First-principles data

Crystal; Space group; System; Theory; Result
InPS2Se2; P1; sulfur-site tellurium (site 1 of 2), 1 out of 12; r2SCAN+D3(BJ); "calculated widest DOS gap near the Fermi level EF 1.963 eV; calculated gap between the highest occupied and lowest unoccupied levels 1.963 eV"
Sc2Se2Te; Immm; tellurium-site bismuth, 1 out of 9; HSE06; "calculated widest DOS gap near the Fermi level EF 0.716 eV; calculated gap between the highest occupied and lowest unoccupied levels 0.716 eV; total spin magnetic moment of the cell 1 Bohr magnetons; largest atomic spin magnetic moment 0.399 Bohr magnetons"